DFT results

RPBE//rev-vdW-DF2 run on reaction Al(dmap)Cl2* → Al(dmap)Cl* + Cl* on Al-terminated θ-CuAl2(001), dmap: 1-dimethylamino-2-propoxide finished: activation energy from the adsorbed reactant = 0.24 eV, transition-state level on the energy profile, with the gas-phase reactant as zero = -0.23 eV
LC-ωPBE-D3(BJ)/SMD//B3LYP-D4 run on NH3-assisted Si(OH)3-N(SiH3)2 + H2O reaction (aqueous Si–N cleavage, silicon nitride cluster model), 1 M etchant, 3 more waters treated explicitly, associative channel (remark: this method missed its lab check; ωB97M-V's Si-N barriers are far below those from measured etch rates) finished: overall free-energy barrier ΔG‡ (25 °C, largest climb from the reactants or any earlier minimum) = 71.1 kJ mol⁻¹, log10(k_Eyring/s⁻¹) per bond at 25 °C with 1 mol/L etchant = 0.3
GGA-PBEsol run on vacancy-compensated Ca-doped Pca2₁ Hf0.5Zr0.5O2, Ca on 3.12% of cation sites and vacancies on 1.56% of O sites, -2% biaxially strained (001) film, disorder represented by a single Zr16Hf15CaO63 SQS, concerted polarization flip along the tetragonal pathway (remark: not checked against measurements) finished: polarization switching barrier = 47.5 meV per formula unit, ΔE between final and initial polarization states, E_final − E_initial, with dopants kept on their original sites = 19.7 meV per formula unit, P_sp (half the switching charge along c) = 55.0 μC/cm²
HSE06 on r2SCAN geometries run on amorphous In-Zn oxide (In:Zn = 1:2), O atom (neighbours Zn at 2.02 Å (which has 4 O), Zn at 2.03 Å (4 O), In at 2.08 Å (4 O), In at 2.29 Å (6 O); 5.34 Å from the defect) at an O vacancy (charge +1; the missing O was bonded to 2 In and 2 Zn; nearest metals Zn at 2.1 Å, Zn at 2.2 Å, In at 2.3 Å, In at 2.6 Å and Zn at 3.3 Å) (remark: not checked against measurements; a learned potential made the glass; it may ionize in a larger cell; this form is never the stable one in HSE06) finished: ¹⁷O Fermi contact term = -41.0 MHz, oxygen-17 principal hyperfine parameter A of smallest magnitude = -30.4 MHz, ¹⁷O hyperfine principal value (intermediate in magnitude) = -30.7 MHz, largest-magnitude ¹⁷O A-tensor principal component = -61.8 MHz